* TiNb5 intermetallic (No. 187): r2SCAN meta-GGA (remark: doubtful: the cell and its end members may not have kept one structure) energy of mixing from Ti and Nb in the P6/mmm structure 12.01 meV/atom